First-principles data

formula & space group & system & theory & result \\
\hline
Na$_2$CoGeO$_4$ & Pmn2$_1$, No. 31 & +1% biaxial strain in the (100) plane & SevenNet-l3i5 (machine-learned potential) & ΔE vs. the undeformed cell 1.114 meV per atom; average in-plane stress (σ$_{xx}$ + σ$_{yy}$)/2 (tensile > 0) 1.282 GPa \\
YScN2 & P4/mmm & +3.6% shear strain between [001] and [110] & MACE-MPA-0 (machine-learned potential) & ΔE vs. the undeformed cell 7.993 meV per atom; shear component of the stress tensor 5.339 GPa \\
SiGe & P6$_3$mc, No. 186 & -3% biaxial strain in the (0001) plane & DFT (LDA) & ΔE vs. the undeformed cell 26.57 meV per atom; average in-plane stress (σ$_{xx}$ + σ$_{yy}$)/2 (tensile > 0) -7.200 GPa \\
Mg$_6$SeTe$_5$ & P3m1, No. 156 & +5.4% shear strain between [1-100] and [0001] & DFT-PBE & ΔE vs. the undeformed cell 3.326 meV per atom; shear component of the stress tensor 0.596 GPa \\
CaPbZrTiO$_6$ & Pm, No. 6 & +3% biaxial strain in the (010) plane, other dimensions held & MACE-MPA-0+D3(BJ) (machine-learned potential) & ΔE vs. the undeformed cell 13.76 meV per atom; average in-plane stress (σ$_{xx}$ + σ$_{yy}$)/2 (tensile > 0) 4.825 GPa \\
SnSi$_6$Ge$_7$ & R3, No. 146 & -1.6% biaxial strain in the (0001) plane & PET-OMat-S (machine-learned potential) & ΔE vs. the undeformed cell 6.254 meV per atom; average in-plane stress (σ$_{xx}$ + σ$_{yy}$)/2 (tensile > 0) -2.798 GPa \\
GaAlSb2 & R3m & +2% biaxial strain in the (0001) plane & DFT-PBEsol & ΔE vs. the undeformed cell 7.735 meV per atom; average in-plane stress (σ$_{xx}$ + σ$_{yy}$)/2 (tensile > 0) 2.112 GPa \\
Li$_3$CuO$_3$ & P4$_2$/mnm, No. 136 & +3% biaxial strain in the (001) plane & PET-OMat-S+D3(BJ) (machine-learned potential) & ΔE vs. the undeformed cell 6.524 meV per atom; average in-plane stress (σ$_{xx}$ + σ$_{yy}$)/2 (tensile > 0) 4.031 GPa \\